Computed values

Formula  Case  Theory  Result
corundum (alumina)  C-Ga pair (C_O–Ga_Al), spin-1/2 center with charge -1 and roughly C1 symmetry  HSE06 hybrid DFT  sum of Al atomic spin populations 0.09 electrons; sum of C atomic spin populations 0.73 electrons; sum of Ga atomic spin populations 0.02 electrons; sum of O atomic spin populations 0.16 electrons
aluminum nitride (AlN)  O-Ti pair (O_N–Ti_Al), defect charge 0, total spin 1, approximate point group Cs  HSE06 hybrid DFT  sum of Al atomic spin populations 0.13 electrons; sum of N atomic spin populations 0.16 electrons; sum of O atomic spin populations 0.07 electrons; sum of Ti atomic spin populations 1.63 electrons